orthorhombic zinc tin nitride (space group Pna21) by DFT-r2SCAN -> volume per atom 13.5 Å3/atom
Ca2HgPb (space group Fm-3m) by DFT-r2SCAN -> volume per atom 28.4 Å3/atom